Computed values

Mn2Fe2Co [R3m]; MEAM (force field); volume 12 Å³/atom
tetragonal ordered MgHf₀.₂₅Zr₀.₇₅Ni₂ [I4/mmm]; r2SCAN; volume 15 Å³/atom
PdPt3Cu2Al2 [Fmm2]; PBEsol; volume 14 Å³/atom
orthorhombic Cs₄AgBr₃ [Cmmm]; r2SCAN; volume 50 Å³/atom